Simulation summary

crystal, symmetry, system, method, surface formation energy [J m⁻²]
monoclinic In₃P₂As, "C2, No. 5", "(100) surface plane, 6.3-Å-thick slab", DFT (r2SCAN), 0.7